Computed values

Formula	Symmetry	System	Theory	Lowest Γ-point phonon frequency excluding acoustic modes (imaginary reported as negative) [1/cm]
Al2S3	R-3c	+3% biaxial strain in the (0001) plane	PET-MAD-S 1.6 (machine-learned potential)	161.8